DFT results

Crystal & Space group & Functional & Result \\
\hline
MgCoIn$_{2}$ & Cmcm, orthorhombic & r²SCAN & Curie temperature 282 K; mean field temperature 387 K; Curie Weiss temperature 387 K; magnon bandwidth 378 meV \\
Nb$_{4}$SiC$_{2}$As & P$\bar{6}$m2, hexagonal & r²SCAN & mean Bader basin volume (Nb) 12.7 Å³; mean Bader basin volume (Si) 18.9 Å³; mean Bader basin volume (C) 11.8 Å³; mean Bader basin volume (As) 20.0 Å³ \\
γ-Au5Zn8 & I-43m & r²SCAN & formation energy -0.18 eV/atom \\
ScZr$_{2}$Cu & P4mm, tetragonal & r²SCAN & mean Bader charge (Sc) 1.24 e; mean Bader charge (Zr) 0.17 e; mean Bader charge (Cu) -1.46 e \\